Calculated properties

Within DFT-PBE, a neutral tungsten vacancy defect (next to 4 C and 1 N) in W₂Cr₂CN in P4mm (24 atoms per supercell) is found to have an average outward movement of the atoms coordinating the defect site of 0.015 angstrom and a largest host-atom relaxation distance of 0.134 angstrom.
Within DFT-PBE, a neutral tellurium vacancy defect in ordered Zn₀.₅Hg₀.₅Se₀.₅Te₀.₅ in Pmm2 (biaxially strained by +0.5% in the (100) plane (tetragonal {100}), cell of 32 atoms) is found to have an average outward movement of the atoms coordinating the defect site of -0.120 angstrom and a largest host-atom relaxation distance of 0.841 angstrom.
Within DFT-PBE, a neutral platinum-on-gallium antisite in B20 PtGa (32 atoms per supercell) is found to have an average outward movement of the atoms coordinating the defect site of 0.126 angstrom and a largest host-atom relaxation distance of 0.176 angstrom.
Within DFT-r2SCAN, a neutral phosphorus vacancy defect (site 2 of 4) in ordered InP₀.₈As₀.₂ in Cm (30 atoms per supercell) is found to have an average outward movement of the atoms coordinating the defect site of -0.177 angstrom and a largest host-atom relaxation distance of 0.730 angstrom.
A neutral aluminum vacancy defect (10-fold site) in BaFe₂Al₉ in P6/mmm (24 atoms per supercell) was studied in DFT-PBEsol, where its average outward movement of the atoms coordinating the defect site equals 0.005 angstrom and its largest host-atom relaxation distance equals 0.080 angstrom.
Within DFT-PBEsol, a neutral phosphorus-on-gallium antisite in ordered Al₀.₂₅Ga₀.₇₅P in P4̄3m (32 atoms per supercell) is found to have an average outward movement of the atoms coordinating the defect site of 0.038 angstrom and a largest host-atom relaxation distance of 0.038 angstrom.
Within DFT-r2SCAN, a neutral carbon vacancy defect (next to 2 Hf and 4 Ta) in HfTa₃C₄ in Pm3̄m (32 atoms per supercell) is found to have an average outward movement of the atoms coordinating the defect site of 0.097 angstrom and a largest host-atom relaxation distance of 0.126 angstrom.
Within DFT-PBEsol, a neutral vanadium-on-iron antisite in Li₂Fe₃VO₈ in P6₃mc (28 atoms per supercell) (remark: doubtful) is found to have an average outward movement of the atoms coordinating the defect site of 0.020 angstrom and a largest host-atom relaxation distance of 0.128 angstrom.